DFT-r2SCAN gives amorphous Ta51La38Hf11 oxide (remark: a learned potential made the glass) a zero-frequency dielectric constant of 19.4.